free-standing (101) slab of polar orthorhombic (Pca21) HfO₂ with 8 cation layers, polar axis c, at +3% biaxial strain, bare by r2SCAN+rVV10 (remark: not checked against measurements; it may have no barrier to the lower form; only metastable) → mean bond length of oxygen with 2 cation neighbours on the negatively polarised face 1.97 Å, avg. O Bader charge (bound to 2 cations, negative polar face) -1.24 e, mean bond length of oxygen with 3 cation neighbours on the negatively polarised face 2.16 Å, avg. O Bader charge (bound to 3 cations, negative polar face) -1.34 e